surface-hydroxylated anatase TiO₂(001) (4.7 OH_t/nm²), surface Ti atom (bonded to 6 O; 1.5 Å below the adsorbate-free surface's top heavy atom) beside intact adsorbed EtCOOH, surface coverage 0.78 nm⁻² by r2SCAN ΔSCF on r2SCAN+rVV10 geometries (remark: the real surface's full reconstruction is left out; its calibration, in a metal, may not carry over; less sure for a transition metal in a compound) => EB(Ti 2p3/2) (adsorbate-free surface E_vac = 0, calibrated to one experimental line) 463.08 eV
bare TiN(100), surface Ti atom (bonded to 5 N, and to N of the adsorbate; 0.1 Å below the adsorbate-free surface's top heavy atom) beside the adsorbed product of the step SiH2(NHtBu)2 → SiH2(NHtBu)* + NHtBu*, coverage 0.86 per nm² by RPBE ΔSCF on r2SCAN+rVV10 geometries (remark: its lab check passed, but had no case like this; the program warned about the relaxation's electronic state; its calibration, in a metal, may not carry over; the product may have lower forms) => binding energy of the Ti 2p3/2 photoemission line (zero at the Fermi level, calibrated using one measured line) 454.74 eV
bare C54-TiSi2(001), surface Ti atom (bonded to 8 Si, and to O of the adsorbate; 0.1 Å above the adsorbate-free surface's top heavy atom; one of 2 alike) beside intact adsorbed Si(OEt)4, coverage 0.64 per nm² by PBEsol ΔSCF on r2SCAN+rVV10 geometries (remark: its lab check passed, but had no case like this; the thin slab distorts; the surface is metastable, as it has a lower form; its calibration, in a metal, may not carry over) => binding energy of the Ti 2p3/2 photoemission line (zero at the Fermi level, calibrated using one measured line) 454.14 eV